When a surface Hf atom (bonded to 6 O, and to O of the adsorbate; 1.6 Å below the adsorbate-free surface's top heavy atom; one of 2 alike) beside intact adsorbed Si(OEt)4 on hydroxylated (-111) face of monoclinic-phase HfO2 bearing 2.3 terminal and 2.3 bridging OH groups per square nanometer (surface concentration Γ = 0.76 nm⁻²) is calculated with r2SCAN ΔSCF on r2SCAN+rVV10 geometries (remark: its lab check passed, but had no case like this; less sure for a transition metal in a compound), the core-level Hf 4f7/2 binding-energy shift (relative to the substrate's own line) is -0.01 eV, the initial-state part of the Hf 4f7/2 shift (relative to the substrate's own line) is -0.11 eV and the final-state (screening) part of the Hf 4f7/2 shift (relative to the substrate's own line) is 0.10 eV.
We ran PBEsol ΔSCF on r2SCAN+rVV10 geometries on a Hf atom (in Cl3Hf; bonded to 3 Cl, and to 4 N of the surface) of the adsorbed product of the step N-H* + HfCl4 → N-HfCl3* + HCl on β-Si3N4(0001) with 6.0 NH2 and 6.0 NH per nm² (coverage 0.67 per nm²) (remark: not checked against measurements; the product may have lower forms; less sure, as electrons probably drifted into a level that the hole pulls down; less sure for a transition metal in a compound) and found that its core-level Hf 4f7/2 binding-energy shift (relative to Hf bonded to 4 Cl in gaseous HfCl4) is -3.93 eV.
We ran r2SCAN ΔSCF on r2SCAN+rVV10 geometries on a Hf atom (in CH4Cl2HfN; bonded to N and 2 Cl, and to 2 O of the surface) of the adsorbed product of the step O-HfCl3* + MeNH2 → O-HfCl2(NHMe)* + HCl (earlier: HfCl4 binds at O-H and loses Cl as HCl) on silanol-terminated SiO2 (α-cristobalite, (101) face) with 4.9 single ≡Si–OH sites per nm² (surface concentration Γ = 0.61 nm⁻²) (remark: not checked against measurements; the product may have lower forms; less sure for a transition metal in a compound) and found that its core-level Hf 4f7/2 binding-energy shift (relative to Hf bonded to 4 Cl in gaseous HfCl4) is -1.42 eV, its initial-state part of the Hf 4f7/2 shift (relative to Hf bonded to 4 Cl in gaseous HfCl4) is -0.84 eV and its final-state (screening) part of the Hf 4f7/2 shift (relative to Hf bonded to 4 Cl in gaseous HfCl4) is -0.58 eV.
We ran r2SCAN ΔSCF on r2SCAN+rVV10 geometries on a Hf atom (in C11H13Hf; bonded to H and 11 C, and to 3 Mo of the surface) of reacted HfCp2Me2 (split into C11H13Hf (on Mo) and CH3 (on Mo)) on clean Mo(110) (surface concentration Γ = 0.89 nm⁻²) (remark: not checked against measurements; other products may be lower; less sure for a transition metal in a compound) and found that its core-level Hf 4f7/2 binding-energy shift (relative to Hf bonded to 12 C in gaseous HfCp2Me2, after adding the adsorbate-free surface's work function) is -0.87 eV, its initial-state part of the Hf 4f7/2 shift (relative to Hf bonded to 12 C in gaseous HfCp2Me2, after adding the adsorbate-free surface's work function) is 1.64 eV and its final-state (screening) part of the Hf 4f7/2 shift (relative to Hf bonded to 12 C in gaseous HfCp2Me2, after adding the adsorbate-free surface's work function) is -2.51 eV.